formula; space group; case; expt.; functional; calculated VBM–CBM gap [eV]
tetragonal ScGaAl2N4; P-42m, No. 111; at 5 gigapascals; -; GW (G0W0 from PBE); 4.32
Ta5Ge3; I4/mcm; +1% biaxial strain in the (001) plane; unstrained Ta5Ge3 (α, I4/mcm): band gap 0 eV (metallic, no gap); MS2; 0.00
GaP; -; -; band gap 2.25 eV (p-type); WC; 1.45
tetragonal PbTiO3; -; uniaxial [001] strain of +1%; -; DFT-LDA; 1.62